Calculated properties

| crystal | space group | case | method | relaxed interlayer spacing d_1,2 (layers numbered from the top) [Å] | relaxed interlayer spacing d_2,3 (layers numbered from the top) [Å] | relaxed interlayer spacing d_3,4 (layers numbered from the top) [Å] |
|---|---|---|---|---|---|---|
| MoP | P-6m2 | free-standing 1.68 nm thick (10-10) film, 12 atomic layers, unlike faces with the top one P-terminated | DFT (r2SCAN) | 1.033 | 1.820 | 0.929 |
| Ru | P6₃/mmc, #194 | freestanding (10-10) thin film (t = 0.47 nm), 4 atomic layers, Ru termination top and bottom, bulk-truncated d12 = 0.78 Å | DFT (r2SCAN) | 0.623 | 1.570 | 0.623 |
| Cu | Fm-3m, #225 | freestanding (100) thin film (t = 3.93 nm), thickness of 22 atomic planes | DFT (r2SCAN) | 1.737 | 1.805 | 1.801 |
| Al | Fm-3m, #225 | freestanding (111) thin film (t = 1.38 nm), thickness of 6 atomic planes | DFT (r2SCAN) | 2.323 | 2.299 | 2.321 |
| W | Im-3m, #229 | freestanding (110) thin film (t = 2.24 nm), thickness of 10 atomic planes | DFT (r2SCAN) | 2.163 | 2.253 | 2.243 |
| Au | Fm-3m, #225 | freestanding (111) thin film (t = 1.19 nm), thickness of 5 atomic planes | DFT (r2SCAN) | 2.395 | 2.351 | 2.351 |
| CuAl₂ | I4/mcm, #140 | freestanding (110) thin film (t = 1.13 nm), 11-atomic-layer slab, Al-terminated on both sides, unrelaxed spacing of 0.77 Å to the subsurface Cu layer | DFT (r2SCAN) | 0.483 | 0.681 | 1.420 |
| NiSi | Pnma | free-standing 0.77 nm thick (100) film, 12 atomic layers, both faces Si-terminated and cut 0.87 Å above the next Ni layer, with 5.4 F atoms/nm² adsorbed in an ordered layer on the top face | DFT (r2SCAN) | 0.823 | 0.171 | 0.627 |